DFT results

Task: estimate the PBEsol+DMFT result for CoAu$_3$C$_6$N$_6$ in P$\bar{3}$1m, trigonal.
Answer: theoretical band gap 2.17 eV

Q: What does GGA-PBEsol give for Mg$_4$Au$_3$Sb in I4/mmm, tetragonal?
A: The formation energy is -0.46 eV per atom.